YbBr2 (Pnnm), (010) surface, 13.5 Å film by r2SCAN meta-GGA (remark: 4f levels left out) → ionisation energy 7.71 eV